Computed values

1. reaction of adsorbed RuCl₂(CO)₃ with adsorbed SiH₃ to form adsorbed RuCl(CO)₃ and SiH₃Cl on Ru(0001): optB88-vdW//rev-vdW-DF2 (remark: the same calculation in rev-vdW-DF2 missed its lab check; only an estimate, as no saddle converged; a reactant or product has no intact minimum) activation barrier with respect to the separately adsorbed reactants 0.93 eV
2. CH₃CH₂OH + O → CH₃CH₂O + OH reaction with all species adsorbed on Mo(110): RPBE//rev-vdW-DF2 activation barrier with respect to the separately adsorbed reactants 0.28 eV